Compound & Symmetry & Case & Theory & Near-Fermi-level density of states (DOS, window half-width ≈ 0.4 eV) [states/eV per atom] \\
\hline
orthorhombic LuAlSi & Cmcm & neutral Al vacancy, 36-site supercell & HISS & 0.254 \\